Simulation summary

- non-crystalline Si3N4 with 4.3 surface NH2 and 4.3 surface NH per square nanometer, reaction N-H* + Ru(tmm)(CO)3 → N-Ru(CO)3(tmm·H)* (Ru(tmm)(CO)3 = tricarbonyl(trimethylenemethane)ruthenium) at a full inhibitor layer of 1,2,4-triazole (bound by triazole + NH2* → C2H2N3* + NH3; 3.4 per nm²), less one molecule per cell,, 1.16 nm² surface unit cell, gas-phase pressure of 10 Pa: transition-state theory on HSE06-D3(BJ)//r²SCAN+rVV10 (remark: not checked against measurements; its edge-sharing tetrahedra may be unusually reactive; one patch of a glass that a learned potential made; the product can fall back, so it assumes a further step that takes 1 s; the slab has a lower form; with estimated vibrations) log10(net TOF / s⁻¹) at 150 °C, without competing reactions -17.8, log10(net TOF / s⁻¹) at 250 °C, without competing reactions -17.0, log10(net TOF / s⁻¹) at 350 °C, without competing reactions -16.4